Task: estimate the DFT-r2SCAN result for Mo2GeSi3 [Cm].
Answer: formation energy -0.36 eV per atom

Task: estimate the rigid-ion Morse (force field) result for Ba6GeO8 [Fm-3m].
Answer: lowest optical-branch frequency at the BZ center (negative for an imaginary mode) 56.48 cm^-1

Task: estimate the r²SCAN+SOC result for Ta2NbAsP2 [Cc].
Answer: mean atomic volume 16.3 Å³ per atom

Task: estimate the vdW-DF3-opt2 result for Y2In2Se5S [Cm].
Answer: formation energy -1.21 eV per atom

Task: estimate the WC+SOC result for IrPdO2 [R-3m].
Answer: average DOS within approximately ±0.2 eV of the Fermi level 0.328 states/eV per atom and average Fermi velocity 2.831 10⁵ m/s

Q: What does DFT-r2SCAN give for CaMgSe2 [R3m]?
A: The unit cell dimension a is 3.968 Å, the unit-cell edge length c is 20.58 Å, the crystal density is 3.946 g/cm^3 and the mean nearest-neighbour distance is 2.807 Å.

Q: What does DFT-PBEsol give for NaGaGeO4 [I-4]?
A: The electron band mass is 0.41 m₀.

Q: What does WC give for NbCo4Al [F-43m] (ε = +1.5% along [001], all other strain components zero)?
A: The average DOS within approximately ±0.2 eV of the Fermi level is 1.264 states/eV per atom.

Q: What does PBEsol+SOC give for fcc erbium dihydride (ε_biax = -2% in the (110) plane)?
A: The total magnetic moment per atom is 0.80 μB/atom.

Task: estimate the DFT-r2SCAN result for TaHfSi [Fmmm].
Answer: crystal density 12.58 g/cm^3, mean nearest-neighbour distance 2.655 Å, unit cell dimension a 5.131 Å, b 8.788 Å, unit-cell edge length c 9.079 Å and average Hf-site bond length (15 nearest neighbors) 3.081 Å

Task: estimate the optB88-vdW result for CaPdAg [Imma] (with the lattice vectors of CaPdCu).
Answer: average DOS within approximately ±0.2 eV of the Fermi level 0.301 states/eV per atom

Task: estimate the rVV10 result for MoV2S6 [R-3] ([11-20] axis strained uniaxially by +2.4%).
Answer: unit cell dimension a 5.628 Å, unit-cell edge length c 17.54 Å, crystal density 3.990 g/cm^3, mean nearest-neighbour distance 2.384 Å, minimum first-shell distance around Mo 2.437 Å and maximum first-shell bond length around molybdenum 2.448 Å

Q: What does r²SCAN+D3(BJ)-ATM give for ScYS3 [R3c]?
A: The electron band mass is 1.14 m₀.

Q: What does LDA (VWN) give for MgAgCl3 [R-3]?
A: The electron band mass is 0.32 m₀.

Q: What does DFT-HSE06 give for ScGaAl2N4 [Cmmm]?
A: The theoretical E_g (direct) is 3.577 eV.

Q: What does DFT-HSE06 give for Ti2MoZn [Fm-3m]?
A: The average DOS within approximately ±0.2 eV of the Fermi level is 0.725 states/eV per atom and the average Fermi velocity is 3.914 10⁵ m/s.

Q: What does PBEsol+D3 give for SiGeO4 [Cc] (ε_biax = -0.8% in the (001) plane)?
A: The theoretical E_g (direct) is 4.793 eV.

Q: What does MACE-MPA-0 (machine-learned potential) give for Cs2KRbTe2 [P-4m2]?
A: The lowest optical-branch frequency at the BZ center (negative for an imaginary mode) is 26.62 cm^-1.

Task: estimate the DFT-HSE06 result for Al6N2P3As [P3m1].
Answer: theoretical bandgap energy 0.20 eV

Task: estimate the DFT-r2SCAN result for AgGaGeSe4 [I-4].
Answer: lowest optical-branch frequency at the BZ center (negative for an imaginary mode) 48.52 cm^-1, ⟨ε_∞⟩ 7.550, mean κ_lat (T = 300 K) 2.356 W/mK, lattice contribution to the thermal conductivity normal to the c axis at room temperature 2.241 W/mK, lattice thermal conductivity κ_L along c at room temperature 2.585 W/mK and average lattice thermal conductivity of the isotopically pure crystal at room temperature 2.372 W/mK

Q: What does DFT-HSE06 give for Li2BiSbS4 [P2/m]?
A: The theoretical E_g (direct) is 1.717 eV.

Q: What does PET-OMAD-S (machine-learned potential) give for NbWRuC3 [Cm]?
A: The mean atomic volume is 10.3 Å³ per atom.

Q: What does DFT-r2SCAN give for Cs2AcLaSeS3 [Pm]?
A: The lowest optical-branch frequency at the BZ center (negative for an imaginary mode) is 43.53 cm^-1, the ⟨ε_∞⟩ is 4.350 and the n_avg (long-wavelength limit, mean over directions) is 2.086.

Task: estimate the DFT-r2SCAN result for In3Al2As5 [Imm2].
Answer: crystal density 4.929 g/cm^3, mean nearest-neighbour distance 2.513 Å, unit cell dimension a 4.191 Å, b 20.95 Å, unit-cell edge length c 5.933 Å and average As-site bond length (4 nearest neighbors) 2.569 Å